DFT results

zincblende zinc sulphide, $\mathrm{P_{S}}$ defect, charge +3, atom: S with 1 P at 2.17 Å and 3 Zn at 2.31 to 2.53 Å, 2.2 Å from the defect | r2SCAN | ground-state partial charge on sulfur from Bader analysis -0.79 e | defect-induced change in the Bader charge on sulfur 0.15 e
TiAlN2 (space group I41/amd), S trapped at a vacancy of Al, S next to 2 N, one Ti atom moved from its own site to a site of Al | r2SCAN | QTAIM atomic charge q(S) -0.14 e | volume of the S atom's Bader basin 13.5 Å3
bare, unpassivated (-111) surface of the monoclinic polymorph of ZrO$_{2}$, S atom (bonded to H and C, and to Zr of the surface; donating an H bond to O) of intact adsorbed MeSH, θ = 0.75 nm⁻² | r2SCAN on r2SCAN+rVV10 geometries (remark: at best metastable, as a reacted form is lower) | Bader effective charge of sulfur in the ground state -0.16 e | Bader charge of S with the core hole (hole charge included) -0.12 e | screening electrons gained by the adsorbate with the core hole (Bader count, which overstates charge transfer) 0.24
germanium-I, ($\mathrm{In_{Ge}}$–$\mathrm{S_{Ge}}$) defect complex, at the measured lattice, charge +1, atom: S with 3 Ge at 2.46 to 2.47 Å and 1 In at 2.68 Å, part of the defect | r2SCAN | ground-state partial charge on sulfur from Bader analysis -0.81 e